Simulation summary

At the DFT (r2SCAN) level, BaO₄IBr (#41) (remark: doubtful: the cell and its end members may not have kept one structure) shows an energy of mixing from BaO4Br2 and BaO4I2 in the Ccce structure of 0.315 meV/atom.